When a Sr–N defect pair (Sr_Zr–N_O) in monoclinic ZrO2 (charge +2, spin 1/2, on the O site with 3 Zr at a mean 2.09 Å, about C1 symmetry, nucleus: Zr with 6 O at 2.07 to 2.20 Å and 1 N at 2.41 Å, 2.41 Å from the atom with the most spin) is calculated with DD-PBE0 on HSE06 geometries (remark: the isotropic part is numerically unsure by about 3 MHz; the isotropic part lacks core polarization), the a_iso(⁹¹Zr) is 6.91 MHz.